According to r2SCAN+rVV10, Ba-Mo co-doped m-ZrO2 (P21/c), 3.12 cat% Ba and 3.12 cat% Mo (no applied stress, one SQS realization with cell contents Zr30BaMoO64) has a mean Born effective charge of Ba of 2.91 e, a mean Born effective charge of Zr of 5.34 e, a mean Born effective charge of Mo of 6.49 e and a mean Born effective charge of O of -2.65 e.